Simulation summary

Within r²SCAN+D3(BJ), BiAlCa2O6 (space group I4/m) is found to have a volume of 11.6 Å³/atom.
Within r2SCAN, TlZnCsF4 (space group I4mm) is found to have a volume of 18.2 Å³/atom.
Ca2SbBr (space group R-3m) was studied in PET-OMAD-S (machine-learned potential), where its volume equals 30.6 Å³/atom.
Zn2CdMgS4 (space group Cm) (+1.6% (001) biaxial strain) was studied in r²SCAN+SOC, where its volume equals 22.0 Å³/atom.